DFT results

In0.375Ga0.625As/Al0.4375Ga0.5625As on GaAs(001) / HSE06 + spin-orbit coupling / conduction band discontinuity ΔEc (positive if higher in the second layer): 0.692 eV / valence band discontinuity ΔEv (positive if higher in the first layer): 0.401 eV / theoretical band gap of the first layer: 0.823 eV / theoretical band gap of the second layer: 1.92 eV
junction between InGaAs (In fraction 0.375) and InAlP (In fraction 0.5625) on a (001) In₀.₃₇₅Ga₀.₆₂₅As substrate / HSE06 + spin-orbit coupling / conduction band discontinuity ΔEc (positive if higher in the second layer): 0.625 eV / valence band discontinuity ΔEv (positive if higher in the first layer): 0.606 eV / theoretical band gap of the first layer: 0.743 eV / theoretical band gap of the second layer: 1.97 eV